Computed values

DFT (r2SCAN) run on monoclinic HfO2, hydrogen–tantalum complex (H(i)–Ta(Hf)), charge 0, C1 symmetry, local vibrational mode: the highest of 3, mainly a stretch of Ta-H finished: harmonic frequency shift on replacing the defect's hydrogen with deuterium = -560.0 1/cm, ratio of harmonic wavenumbers before and after replacing the H atom in the defect with deuterium = 1.407
DFT (r2SCAN) run on Si-I, carbon–aluminum complex (C(i)–Al(Si)), charge -1, Cs symmetry, local vibrational mode: the 2nd highest of 3 finished: Δω_harm (¹²C→¹³C at defect C) = -21.8 1/cm, isotopic shift Δν in the harmonic approximation (³⁰Si relative to ²⁸Si at a site 1.75 Å from the C of the defect) = -5.4 1/cm
DFT (r2SCAN) run on 4H-SiC, oxygen–magnesium complex (O(i)–Mg(Si)), 4H polytype, charge -2, C1 symmetry, local vibrational mode: the 2nd highest of 2 found about its light atoms, mostly of atoms other than the defect's O finished: Δω_harm (¹⁶O → ¹⁸O at the defect O) = -4.0 1/cm, ¹²C→¹³C isotope shift of the harmonic frequency for one C atom 1.41 Å from the defect's O = -31.4 1/cm
DFT (r2SCAN) run on wurtzite GaN, lithium–lithium complex (Li(i)–Li(Ga)), charge -1, Cs symmetry, local vibrational mode: the 9th highest of 9 found about its light atoms, in a phonon gap (remark: its lab check passed, but had no case like this; further local modes may be missing) finished: isotope shift of the harmonic wavenumber (⁶Li in place of ⁷Li at both of the defect's Li) = 9.1 cm-1